Simulation summary

At the DFT-PBEsol level, FePt₃Ni₂ (P2/m, #10) (-1.6% (001) biaxial strain) shows a largest Pt–ligand distance in the first coordination shell of 2.726 Å and a strain perpendicular to the (001) plane of 1.307 %.
According to DFT-PBE, PtNiSi2 (Pmc21) has a largest Pt–ligand distance in the first coordination shell of 2.824 Å.
According to DFT-PBEsol, Fe₂PtNi (Pmmm, #47) (-1.6% (010) biaxial strain) has a largest Pt–ligand distance in the first coordination shell of 2.613 Å and a strain perpendicular to the (010) plane of 1.676 %.
According to DFT-PBE, CaCl2-type PtO₂ (-1.2% (001) biaxial strain) has a largest Pt–ligand distance in the first coordination shell of 2.032 Å and a strain perpendicular to the (001) plane of 0.816 %.
At the DFT-r2SCAN level, IrPt₇Si₈ (Pm, #6) (+1.5% (100) biaxial strain) shows a largest Pt–ligand distance in the first coordination shell of 2.998 Å and a strain perpendicular to the (100) plane of -1.206 %.
At the DFT-PBEsol level, PtPdSi₂ (P2₁/m, #11) (uniaxial [100] strain of -1%) shows a largest Pt–ligand distance in the first coordination shell of 2.917 Å and an average transverse strain of 0.321 %.
According to DFT-PBE, TiPt₂NiSi₄ (Pm, #6) (uniaxial [010] strain of +2.25%) has a largest Pt–ligand distance in the first coordination shell of 2.990 Å and an average transverse strain of -0.777 %.
At the PBE+D3(BJ) level, HfPtSe₄ (P2/m, #10) (-2.4% (100) biaxial strain) shows a largest Pt–ligand distance in the first coordination shell of 2.585 Å and a strain perpendicular to the (100) plane of 2.161 %.